Simulation summary

| Crystal | System | Theory | Remark | ¹⁷O C_Q [MHz] | Electric-field-gradient (EFG) asymmetry η |
|---|---|---|---|---|---|
| InGaZnO4 quenched into the amorphous state at 270 K ps⁻¹ | O atom (bonded to 1 Ga and 2 Zn; to 1 In, 1 Ga and 2 Zn without the defect; 2.60 Å from the defect) at an O vacancy holding one H (charge +1; as H on metal; the missing O was bonded to 1 In, 1 Ga and 2 Zn; nearest metals Ga at 1.9 Å, Zn at 2.4 Å, Zn at 2.5 Å, In at 2.8 Å and Ga at 3.3 Å) | DFT (r2SCAN) | such values missed their lab check; a learned potential made the glass | 2.63 | 0.54 |